Task: estimate the harmonic transition-state theory on r2SCAN+rVV10//rev-vdW-DF2 result for the dissociation of adsorbed SiBrI2 into adsorbed SiBrI and I on Mo/Si-terminated tetragonal MoSi2(110) (remark: the same calculation in rev-vdW-DF2 missed its lab check on barriers; further bonds break past the saddle).
Answer: log10 kf(200 °C) in s⁻¹ 10.8, log10 kf(300 °C) in s⁻¹ 11.1, log10 kf(400 °C) in s⁻¹ 11.3 and log10 of the backward rate constant in site⁻¹ s⁻¹ at 300 °C and unit coverages 9.6

Q: What does LAK on r2SCAN geometries give for an In atom (bonded to 4 O and 1 H; to 5 O without the defect; 2.02 Å from the defect) at an O vacancy holding one H (charge +1; as H on metal; the missing O was bonded to 4 In; nearest metals In at 2.1 Å, In at 2.1 Å, In at 2.5 Å, In at 2.9 Å and Zn at 3.7 Å) in amorphous phase of In-Ga-Zn-O with 10:1:1 cation stoichiometry (remark: such values missed their lab check, which had only other elements; a learned potential made the glass)?
A: The ¹¹⁵In C_Q is 390 MHz.

Q: What does r2SCAN ΔSCF on r2SCAN+rVV10 geometries give for a C atom (bonded to H and 2 C; one of 3 alike) of intact adsorbed pyridine on F/Si(111) (1 ML, one F on each top Si) (areal coverage of 0.87 per square nanometer) (remark: not checked against measurements; an idealized termination)?
A: The initial-state part of the C 1s shift (relative to C bonded to H and 2 C in gaseous pyridine, a mean over 3 such atoms) is 2.59 eV.

Task: estimate the ωB97M-V/SMD//B3LYP-D4 result for H2SO5-mediated oxidation of the silicon model compound SiH2(SiH3)–H at the Si–H bond in aqueous solution (3 extra waters included explicitly, relative to the preassociated etchant at 1 M, single-step oxidation path) (remark: this method missed its lab check; B3LYP-D4 and ωB97M-V disagree, so the saddle may be misplaced; probably too high, as this functional overestimates saddles with a long O-O bond).
Answer: ΔG‡(25 °C, largest rise from reactants or any earlier minimum) 143.1 kJ mol⁻¹ and log10(k_Eyring/s⁻¹) per bond at 25 °C with 1 mol/L pre-associated etchant -12.3

Task: estimate the r2SCAN on r2SCAN+rVV10 geometries result for a Cl atom (in CH3AlCl; bonded to Al) of reacted AlMe2Cl (split into CH3AlCl (on O) and C2H6 (with CH3 from the slab, with no bond to the surface)) on OCH3-functionalized α-cristobalite SiO2(101) (4.9 groups/nm²) (areal coverage of 0.61 per square nanometer) (remark: other products may be lower).
Answer: Bader effective charge of chlorine in the ground state -0.82 e, Bader charge of Cl with the core hole (hole charge included) 0.01 e and change in adsorbate Bader electron population from the ground state to the core-hole state (overestimates electron transfer) 0.09

Q: What does r2SCAN+rVV10 on rescaled r2SCAN geometries give for one C atom captured by the V monovacancy in V2N (divanadium nitride) (space group P-31m, trigonal) (C coordinated to 6 V, host N displaced off-site, vacancy formation energy included, C from CH4 releasing H2, removed V referenced to elemental V) (remark: not checked against measurements; a site further from the vacancy may bind it more)?
A: The E_sol (no ZPE) is 3.99 eV and the ZPE-corrected solution energy (ZPE from r2SCAN) is 3.45 eV.

Q: What does RPBE//r2SCAN+rVV10 give for the etch step *TaF + *F → TaF2(g) (the Ta is an adatom, and takes F from the terrace) on Ta(110) + 3.3 F nm⁻² (terrace) (surface unit cell of 1.23 nm²) (remark: not checked against measurements; a higher saddle may lie on the way; its electronic state is in doubt)?
A: The ΔE‡ is 0.54 eV.

Task: estimate the r2SCAN+rVV10 result for the band of the symmetric C-H stretch of CH2 bonded to C and N (2 modes per cell) at the reacting site before the step O-SiH2(NEt2)* + H2O → O-SiH2(OH)* + HNEt2 (earlier: SiH2(NEt2)2 binds at O-H and loses NEt2 as HNEt2) on amorphous InGaZnO4 with a surface OH density of 6.9 nm⁻² (1.2 nm² supercell) (remark: one small patch, and a learned potential made the glass).
Answer: mean bond distance of the stretching bonds 1.097 Å and Cartesian harmonic force constant k coupling the two atoms along their bond 28.4 eV/Å²

Task: estimate the HSE06 on r2SCAN geometries result for an O atom (bonded to 2 Ga and 1 Zn; 2.67 Å from the defect) at interstitial H (charge +1; as a hydroxyl; nearest metals Ga at 2.3 Å, Zn at 2.3 Å, Ga at 2.4 Å, Ga at 2.5 Å and In at 2.8 Å) in amorphous In-Ga-Zn oxide (In:Ga:Zn = 1:4:1) (remark: such values missed their lab check; a learned potential made the glass).
Answer: ¹⁷O quadrupole coupling constant (C_Q) 7.01 MHz

Q: What does r²SCAN give for solute Na atoms in VN (vanadium nitride) (space group P-6m2, hexagonal) (Δμi ≤ 0 and vacancy E_f ≥ 0 as the only bounds on the rich limits, no limits from other compounds) (remark: this method missed its lab check; a structure wasn't relaxed in its final electronic state; this route is in doubt)?
A: The equilibrium activation energy for diffusion by the V vacancy mechanism, relative to its most stable site (V-rich limit) is 6.66 eV and the equilibrium Ea for V-vacancy-assisted diffusion from the ground-state site, N-rich is 3.95 eV.

Q: What does ωB97M-V/SMD//B3LYP-D4 give for the oxidation of the Si–Si bond in the silicon cluster model SiF3-SiH3 by ClO⁻ in aqueous solution (explicit solvation by 3 extra H2O, etchant conc. 1 M, nonconcerted oxidation, alternate mechanism to the lowest found) (remark: this method missed its lab check; rough, as a constrained structure stands in for a saddle; only the oxidant's O transfer was searched, and its Cl transfer may be much faster)?
A: The ΔG‡(25 °C, largest rise from reactants or any earlier minimum) is 61.1 kJ mol⁻¹.

Task: estimate the PBE0-D3(BJ)//ωB97X-D3(BJ) result for the gas-phase abstraction Ni(Me-amd)2 + OH → Ni(CH3NC(CH3)NCH2)(Me-amd) + H2O (Me-amd: N,N'-dimethylacetamidinate) (remark: the same calculation in ωB97M-V missed its lab check on transition metals' reaction enthalpies; spin-contaminated).
Answer: H(products) − H(reactants) at 298 K -143.6 kJ mol⁻¹

Task: estimate the r2SCAN+rVV10 result for O adsorbed at 3.1 per nm² on Ge(100)-(2×1) with one H terminating each dimer atom (surface unit cell of 1.28 nm²) (remark: a rebuilt layer, which a real surface needn't reach; from a provisional projection).
Answer: ⟨ICOHP⟩_O–H for added O bonded to 1 Ge and 1 H -9.11 eV, mean H–O bond order ICOBI for added O bonded to 1 Ge and 1 H 0.80, mean ICOHP of the O–Ge bonds of added O with 1 Ge and 1 H neighbors -7.18 eV and mean O-Ge bond order ICOBI for added O bonded to 1 Ge and 1 H 0.81

Task: estimate the rev-vdW-DF2 result for an ordered monolayer of the phosphonic acid C12H27O3P (R-PO(OH)2 → RPO3H* + ½ H2, R = dodecyl) on bare β-Mo2N-type tetragonal W2N(001) (Γ = 3.64 molecules nm⁻², 2/cell) (remark: this kind of calculation missed its lab check; such changes were mostly too negative).
Answer: work function change upon coating -1.96 eV

Task: estimate the optB88-vdW//rev-vdW-DF2 result for the dissociation of adsorbed CH2CCHCCH2 to adsorbed CH2CCCCH2 and H on Sc/Si-terminated ScSi(010) (unit cell with c < a < b) (remark: the same calculation in rev-vdW-DF2 missed its lab check).
Answer: Ea from the adsorbed reactant 1.26 eV

Task: estimate the ωB97M-V with measured sublimation enthalpies and rev-vdW-DF2's formation energy of the solid result for RuCl2(CO)3(g) + (5/3) Al(CH3)3(g) ⟶ RuAl(s) + (2/3) AlCl3(g) + (5/2) C2H6(g) + 3 CO(g) (remark: this method missed its lab check).
Answer: reaction enthalpy at 298 K -3.80 eV